the Nb adatom on Al/Nb-terminated D022 Al3Nb(112), ideal cut by r²SCAN (remark: this method missed its lab check on pure metals' adatoms; its lowest form is Nb on Al's site plus Al adatom; a lower path may exist; uses lower magnetic states in which it wasn't relaxed) -> hopping barrier along [11-1] 1.36 eV, effective diffusion barrier along [11-1], formation energy plus migration barrier, stoichiometric crystal at 300 °C 3.69 eV, ETS − E(lowest metastable state) on the migration path along [11-1] 0.54 eV, Em⊥, migration barrier perpendicular to the [11-1] direction 1.43 eV, Ea of diffusion ⊥ [11-1], formation energy included, stoichiometric crystal at 300 °C 3.76 eV, Em across [11-1] (from the lowest metastable state on the path) 0.49 eV
butane adsorbed on bare Cu(111), coverage 1.14 per nm², intact by r²SCAN+rVV10 -> deformation energy of the substrate 0.00 eV, E(adsorbate in adsorbed geometry) − E(relaxed free adsorbate) 0.01 eV, adsorbate-surface interaction energy relative to the deformed fragments -0.53 eV, non-local van der Waals contribution to the adsorption energy -0.35 eV
NH2/NH-terminated amorphous Si3N4 (4.3 NH2/nm², 4.3 NH/nm²), reaction N-H* + Hf(OiPr)4 → N-Hf(OiPr)3* + iPrOH (Hf(OiPr)4 = tetraisopropoxohafnium) at a full inhibitor layer of acetylacetone (enol) (bound by Hacac + NH2* → C5H7O2* + NH3; 3.4 per nm²), 1.16 nm² cell, gas at 10 Pa by transition-state theory on HSE06-D3(BJ)//r²SCAN+rVV10 (remark: not checked against measurements; from a constrained structure, not a true saddle; its edge-sharing tetrahedra may be unusually reactive; one patch of a glass that a learned potential made; the slab has a lower form; with estimated vibrations) -> log10 of the reactive sticking probability at 250 °C -53.2
WOI3 adsorbed on the W(110) surface by detailed balance with unit sticking on optB88-vdW//rev-vdW-DF2 (remark: the same calculation in rev-vdW-DF2 missed its lab check on binding energies; some starts fell apart, so it may be short-lived) -> common logarithm of the desorption rate coefficient k_des in s⁻¹ at 200 °C -43.5, common logarithm of the desorption rate coefficient k_des in s⁻¹ at 300 °C -32.5, common logarithm of the desorption rate coefficient k_des in s⁻¹ at 400 °C -24.9